First-principles data

compound & space group & method & result \\
\hline
CrIr & P$\bar{6}$m2, hexagonal & DFT-PBEsol & density of states within about 0.4 eV of the Fermi energy 0.922 states/eV per atom \\
V$_3$Ni$_2$ & I4/mmm, tetragonal & DFT-PBEsol & cell volume per atom 12 Å^3/atom \\